According to PBEsol, Hf2NiC (Cmcm) has a wavenumber of the lowest-lying optical phonon at the Brillouin zone centre (negative if imaginary) of 63.84 cm-1.